optB88-vdW//rev-vdW-DF2 gives the ALD surface step N2H4* + Br* → NH2NH* + HBr* on Mo(110) with 3.6 nm⁻² of preadsorbed Br (1.12 nm² cell) (remark: the same calculation in rev-vdW-DF2 missed its lab check on clean surfaces' barriers; the clean surface's value is doubtful) an energy of the transition state less that on the clean surface, both relative to the gas of 0.32 eV.

optB88-vdW//rev-vdW-DF2 gives the reaction Ru(chd)(CO)3* → Ru(cyclo[CH2CHCHCHCHCH])(CO)3* + H* on Ru(0001) precovered with 7.5 CO per nm² (1.59 nm² cell, chd: 1,3-cyclohexadiene) (remark: the same calculation in rev-vdW-DF2 missed its lab check on clean surfaces' barriers; the barrier may be too high, as the path starts above the reactants' lowest state; it binds differently on the clean surface; the clean surface's cell may differ in width) an energy of the transition state less that on the clean surface, both relative to the gas of 1.35 eV.

RPBE//rev-vdW-DF2 predicts that the reaction Rh(CO)* → Rh* + CO* on Rh(111) precovered with 9.9 AlCl per nm² (1.01 nm² cell) has an energy of the transition state less that on the clean surface, both relative to the gas of 1.25 eV.